Computed values

We ran B2GP-PLYP-D3(BJ)//ωB97X-D3(BJ) on the gas-phase dissociative electron attachment e⁻ + In(MeCp)Me → In(MeCp)⁻ + CH3 (remark: not checked against measurements) and found that its thermodynamic threshold (T = 0 K) is 0.32 eV.
We ran PBEsol on r²SCAN geometries on C substituting for In at the (111) coherent twin boundary in InAs [F4̄3m] (rotational twin, charge state +1) (remark: not checked against measurements) and found that its dopant segregation energy at the site closest to the fault plane, taken from the side of the polar fault with the lower dopant energy, negative values meaning segregation is favored is 0.032 eV and its dopant segregation energy at the most favorable site near the fault, taken from the side of the polar fault with the lower dopant energy, negative values meaning segregation is favored is -0.042 eV.
We ran r²SCAN+rVV10 on one Cl2 molecule in amorphous SiCN:H dielectric whose H atomic fraction is 39% (represented by Si₃₆N₂₂C₂₈H₅₄) (lowest-energy solute site in one amorphous cell, centred 2.69 Å from the nearest atom of the solute-free host, minimum solute–host separation r(Cl–H) = 2.37 Å) (remark: not checked against measurements; the glass is a bond-switching model; for the intact gas, which may also react with the glass) and found that its E_sol (vs. free gas, < 0 if bound) is -0.38 eV and its change in zero-point energy on dissolution is 0.02 eV.
We ran r2SCAN meta-GGA on a regular Si-Si bond with added H and OH near the interface of SiO2 on Si(001) (model 2) (1.9 Å from interface 1 on the Si side) (remark: one site in one model; this method missed its lab check) and found that its r(O-H) at charge 0 is 0.967 Å, its ωe of the O-H stretch, charge state 0 is 3678 cm-1, its anharmonic O-H stretch wavenumber, charge state 0 is 3469 cm-1, its harmonic vibrational frequency of the O-D stretch, charge 0 is 2677 cm-1 and its anharmonic O-deuterium stretching vibrational frequency in the 0 charge state is 2566 cm-1.
We ran PBEsol ΔSCF on r²SCAN+rVV10 geometries on a C atom (bonded to 2 H and 2 C; one of 2 alike) of intact adsorbed (benzene)(1,3-cyclohexadiene)ruthenium on Ru(0001) with a quarter monolayer of atomic oxygen adsorbed at hcp hollows in a (2×2) arrangement (coverage 0.99 × 10¹⁴ cm⁻²) (remark: not checked against measurements; the hole is probably overscreened in this small cell) and found that its core-level C 1s binding-energy shift (relative to C bonded to 2 H and 2 C in gaseous Ru(C6H6)(chd), after adding the adsorbate-free surface's work function) is -0.24 eV.
When the gas-phase ion-pair formation e⁻ + GeH3(NEt2) → GeH2(NEt2)⁺ + H⁻ + e⁻ is calculated with ωB97M-V//ωB97X-D3(BJ) (remark: not checked against measurements), the thermodynamic threshold (T = 0 K) is 8.86 eV.
We ran transition-state theory on r²SCAN+rVV10 on the reaction GeH3* + H* → GeH2* + H2(g) (elimination from an adsorbed fragment; the group's H leaves with the other site's H) at two bonded surface atoms (Ge-GeH3 and Ge-H) on otherwise hydrogen-terminated Si(110) surface (A = 1.25 nm² per surface cell) (remark: not checked against measurements; may be too high, as the path was followed without spin) and found that its decadic logarithm of the kinetic constant for passing over the barrier, k in s⁻¹, at 400 °C is -1.5, its decadic logarithm of the kinetic constant for passing over the barrier, k in s⁻¹, at 600 °C is 1.8, its decadic logarithm of the kinetic constant for passing over the barrier, k in s⁻¹, at 800 °C is 4.0 and its decadic logarithm of the kinetic constant for passing over the barrier, k in s⁻¹, at 1000 °C is 5.4.
We ran RPBE//r²SCAN+rVV10 on the removal of one surface atom as AlO(g) on initially bare RuAl(110), after adsorbing 4.0 O per nm² (1.00 nm² cell) (remark: not checked against measurements; an upper bound; r2SCAN+rVV10's magnetism here may be an artefact; this coverage is unstable against its neighbours, or a lower structure was missed) and found that its removal energy at the easiest site found, with any ligands taken from the surface is 5.98 eV.
We ran transition-state theory on rev-vdW-DF2//r²SCAN+rVV10 on the reaction MoOF4 → MoOF3* + F* on bare TiN(100) slab (1.16 nm² surface unit cell, gas-phase pressure of 10 Pa) (remark: this method missed its lab check on sticking probabilities) and found that its Ea(from adsorbed state, 250 °C) in the Arrhenius rate law is 0.91 eV, its log10 of the forward rate constant from the adsorbed state (s⁻¹) at 250 °C is 3.7, its common logarithm of the rate coefficient for the reverse process (per second) at 250 °C is 0.3 and its log10 of forward reaction events per site per second at 250 °C, disregarding the reverse reaction is 3.6.
We ran LAK on r²SCAN geometries on an In atom (neighbours O at 2.08, 2.12, 2.16, 2.16 and 2.22 Å; nearest metal Ga at 2.89 Å; 4.59 Å from the defect) at an O vacancy (charge +1; the missing O was bonded to 1 In and 2 Zn; nearest metals Zn at 2.0 Å, In at 2.2 Å, Zn at 2.9 Å, Ga at 3.1 Å and Ga at 3.3 Å) in a-InGaZnO₄ at a low density of 5.24 g/cm³ (remark: a learned potential made the glass; it may ionize in a larger cell; this form is never the stable one in HSE06) and found that its s contribution to the local spin moment in the PAW sphere is 0.016 electrons, its np↑ − np↓ within the atomic PAW sphere is 0.004 electrons and its local d spin magnetization in the PAW sphere is 0.000 electrons.
When a C atom (bonded to 3 H and N; one of 2 alike) of gaseous ethyldimethylamine (NEtMe2) (molecule in vacuo) is calculated with PBEsol ΔSCF on r²SCAN+rVV10 geometries, the binding energy Eb of the carbon 1s level with respect to the vacuum level on a scale anchored to one measured peak is 291.16 eV and the C 1s CLS relative to C coordinated to 4 H in an isolated CH₄ molecule is 0.32 eV.
When gaseous Al(OH)3⁻ (doublet, anion of: trihydroxoaluminium) is calculated with ωB97X-D3(BJ) (remark: the ion is at best metastable), the Al(center)–O(ligand) distance is 1.757 Å, the smallest oxygen–aluminum–oxygen angle is 108 ° and the ∠(O–Al–O)_max is 115 °.
We ran PBEsol on r²SCAN geometries on Ga migration by the vacancy mechanism in Al3Sc [Pm-3m] (on Al's site, paired with a vacancy of Al) (remark: not checked against measurements) and found that its Eb(solute–vacancy), with Eb > 0 for attraction is 0.08 eV.
We ran PBE0-D3(BJ)//ωB97X-D3(BJ) on the gas-phase dissociative ionization e⁻ + MoCl2(OEt) → MoCl(OEt)⁺ + Cl + 2 e⁻ (remark: not checked against measurements) and found that its thermodynamic threshold (T = 0 K) is 11.51 eV.
When a C atom (in C12H33N4Ti; bonded to 3 H and C; one of 4 alike) of reacted Ti(NEtMe)4 (turned into C12H33N4Ti (with H from the slab, on O)) on α-cristobalite SiO₂(101) slab with single (Q3) silanols at a coverage of 4.9 nm⁻² (coverage 0.61 × 10¹⁴ cm⁻²) is calculated with r²SCAN+rVV10 (remark: other products may be lower), the bond distance R(C–H) is 1.09 Å, the C–C bond length is 1.53 Å and the z coordinate relative to the highest non-hydrogen atom of the slab without adsorbate is 2.7 Å.
When Sc-doped rocksalt AlN with 41.7% of the cation sites substituted (fully relaxed, single Al₂₈Sc₂₀N₄₈ SQS) is calculated with DFT (PBEsol) (remark: the same calculation in r2SCAN+rVV10 missed its lab check), the energy referenced to the wurtzite polymorph is 7.6 meV per formula unit.
We ran HSE06 on r²SCAN geometries on ZnO (P63mc) with Ga on 6.25% of the Zn sites (2.6×10²¹ cm⁻³) (periodic array of neutral dopants, at the undoped r2SCAN lattice, no spin-orbit coupling) (remark: not checked against measurements) and found that its εF − εc for rigid undoped-host bands at matched electron concentration is 1.760 eV and its DOS at the Fermi level in the rigid-band approximation (undoped host, same electron density) is 3.1e+21 per eV per cm³.
When the Lu(Al) defect in Al₃Lu [Pm3̄m] is calculated with r²SCAN + dilute-defect thermodynamics with r²SCAN vibrations (remark: not checked against measurements), the log10 of the equilibrium defect concentration per lattice site at 400 °C in the stoichiometric crystal is -14.7, the log₁₀ of the thermal-equilibrium defect concentration per lattice site at 400 °C for an 0.2 at.% Al excess is -24.2 and the log₁₀ of the thermal-equilibrium defect concentration per lattice site at 400 °C for an 0.2 at.% Lu excess is -2.7.
We ran r²SCAN+rVV10 on initially bare amorphous Al2O3, after adsorbing 5.4 HCl per nm² (1.11 nm² cell) (remark: a rebuilt layer, which a real surface needn't reach; one patch of a glass that a learned potential made) and found that its q_Al from Bader analysis before modification, averaged over surface Al that will bond to 1 added Cl is 2.59 e, its post-modification mean Bader charge of surface Al bound to 1 added Cl is 2.58 e, its average initial length of the Al–O back bonds left unbroken by the modification, for surface Al atoms that bond to 1 added Cl is 1.805 Å and its average length of the unbroken Al–O back bonds after surface modification, for surface Al atoms with 1 added Cl attached is 1.877 Å.
We ran harmonic transition-state theory on RPBE//rev-vdW-DF2 on the dissociation of an adsorbed C6 chain into 2 adsorbed CCC fragments on the Rh(211) surface (chain-C6: a chain of bare carbon atoms) and found that its lg(k_fwd/s⁻¹) at 200 °C is -1.1, its lg(k_fwd/s⁻¹) at 300 °C is 1.5, its lg(k_fwd/s⁻¹) at 400 °C is 3.3 and its log₁₀(k_−1/s⁻¹), reverse step, per site with θ = 1 for each reacting adsorbate, T = 300 °C is -0.2.
When the reaction Si-O + HBr → Si-Br + H-O of one molecule with one Si-O bond in organosilica glass (SiCOH) with equimolar CH3 and Si (model composition Si₂₂C₂₂O₃₃H₆₆) (at the TS for a typical Si–O bond with length 1.63 Å and Si–O–Si angle 130°, attacked Si having 3 O and 1 C neighbors, leaving O having 2 Si) is calculated with r²SCAN+rVV10 (remark: the glass is a bond-switching model), the atoms-in-molecules (AIM) charge on the Si undergoing attack is 2.99 e, the net atomic charge of the leaving O from Bader analysis is -1.51 e, the AIM charge on the bromine atom from the reactant molecule is -0.66 e and the Bader charge on the transferred H atom is 0.64 e.
We ran rev-vdW-DF2 on MoCl₅ adsorbed on B-precovered Mo(110) with 23.2 B atoms per nm² (in-plane cell area 1.12 nm²) and found that its d_min(Cl–B), adsorbate Cl to surface B is 1.85 Å and its max. Mo-Cl bond length (adsorbate) is 2.72 Å.
We ran scalar-relativistic r²SCAN on an isolated system of one neutral sodium atom and one neutral iridium atom (lowest state found, referenced to the free atoms) (remark: not checked against measurements) and found that its interaction energy at a separation of 0.25 Å is 8065.3 eV, its interaction energy at a separation of 0.3 Å is 5141.4 eV, its interaction energy at a separation of 0.35 Å is 3440.1 eV, its interaction energy at a separation of 0.4 Å is 2397.0 eV, its interaction energy at a separation of 0.45 Å is 1715.8 eV and its interaction energy at a separation of 0.5 Å is 1246.1 eV.
We ran PBE0-D3(BJ)//ωB97X-D3(BJ) on the gas-phase oxidative addition Rh(acac)(cod) + Si2H6 → Rh(SiH3)2(acac)(cod) (acac: acetylacetonate, cod: 1,5-cyclooctadiene) (remark: the same calculation in ωB97M-V missed its lab check on transition metals' reaction enthalpies) and found that its enthalpy of reaction at 298 K is -26.8 kJ/mol.
We ran r²SCAN with HSE06 band edges on the Be(C) defect in 3C-SiC [F4̄3m] and found that its (0/+1) CTL above the VBM is 1.33 eV, its (0/+1) CTL below the CBM is 0.89 eV, its (-1/0) CTL above the VBM is 1.86 eV and its (-1/0) CTL below the CBM is 0.37 eV. In experiments on SiC (6H, P63mc), the defect level above the valence band is 0.6 eV (for Be, acceptor). In experiments on SiC (phase not stated), the defect level above the valence band is 0.6 eV (3e+17 carriers per cm³, for Be, 100 to 400 K, acceptor, electrical measurements).
When an In atom (bonded to 6 O; 3.94 Å from the defect) at interstitial H (charge -1; as a hydroxyl; nearest metals Zn at 2.3 Å, Ga at 2.4 Å, Zn at 2.7 Å, In at 2.8 Å and Ga at 2.8 Å) in amorphous In-Ga-Zn oxide (In:Ga:Zn = 3:1:2) is calculated with r2SCAN meta-GGA (remark: not checked against measurements; a learned potential made the glass; it may ionize in a larger cell; metals trap two of the electrons, and in HSE06 such forms are almost never as stable as charge +1; includes a lasting rearrangement of the glass; without the cell's charged background, about 0.2 eV higher per unit of positive charge; with the core hole its sign may differ), the In 1s BE shift (initial state only) vs. mean In BE of the defect-free film is 0.87 eV and the ΔEB(In 1s, initial state) with respect to the same site in the defect-free cell is 0.00 eV.
We ran harmonic transition-state theory on rev-vdW-DF2 on the dissociation of adsorbed CH₃NCH₂ into adsorbed CH₃NCH and H on the Al/Rh-terminated RhAl(110) surface (remark: this method missed its lab check on barriers) and found that its lg(k_fwd/s⁻¹) at 200 °C is 11.8, its lg(k_fwd/s⁻¹) at 300 °C is 12.0, its lg(k_fwd/s⁻¹) at 400 °C is 12.2, its log₁₀(k_−1/s⁻¹), reverse step, per site with θ = 1 for each reacting adsorbate, T = 300 °C is 7.4 and its log₁₀ of the surface reaction probability per collision from the gas phase at 300 °C is 0.0.
We ran transition-state theory on rev-vdW-DF2//r²SCAN+rVV10 on the reaction HfCpCl3 → Hf(C5H5)Cl2* + Cl* (HfCpCl3 = trichloro(cyclopentadienyl)hafnium) on bare Pt(111) (1.07 nm² cell, gas at 10 Pa) (remark: this method missed its lab check on sticking probabilities; its electronic state is in doubt; the product can fall back, so it assumes a further step that takes 1 s) and found that its log10(net TOF / s⁻¹) at 150 °C, without competing reactions is 1.7, its log10(net TOF / s⁻¹) at 250 °C, without competing reactions is 0.3, its log10(net TOF / s⁻¹) at 350 °C, without competing reactions is -2.0 and its log10(net TOF / s⁻¹) at 450 °C, without competing reactions is -3.6.
We ran HSE06 hybrid DFT on the Σ41 (443)[1-10] symmetric tilt grain boundary in diamond-cubic Si (remark: from thin grains and few k-points, so it can be tenths of an eV off; the cell has a built-in field) and found that its calculated band gap is 1.19 eV, its position of the highest occupied level relative to the bulk valence band edge is -0.06 eV and its lowest unoccupied level measured from the bulk CBM is 0.00 eV.
We ran DFT (PBEsol) on tetragonal (P42/nmc) HfO2 with La on 6.25% of the cation sites and F on 3.12% of the anion sites (stress-free, one quasi-random Hf30La2O62F2 cell) (remark: not checked against measurements; the tetragonal cell has distorted in this method) and found that its calculated energy band gap (counting any defect levels) is 4.42 eV.
We ran ωB97M-V/SMD//B3LYP-D4 on the second transition state in the aqueous cleavage of the Si-O bond of Si(OSi(OH)3)(OH)2-OSi(OH)3 (a cluster model of SiO2) by acid hydrolysis with H3O⁺ (3 further explicit waters, etchant at 1 mol/L, associative path; at this point: Si-O breaks and 2 H transfers) and found that its WBI(Si–O_leaving) is 0.27, its IAO net charge q(Si) of the central atom is 1.92 e and its net atomic charge of the leaving O from IAO population analysis is -0.87 e.
When the etch reaction ZrF4(s) + Hhfac(g) → ZrF3(hfac)(g) + HF(g) of ZrF₄ in its bulk form [C2/c] is calculated with r²SCAN+rVV10, the overall reaction energy, normalized per atom removed is 2.51 eV.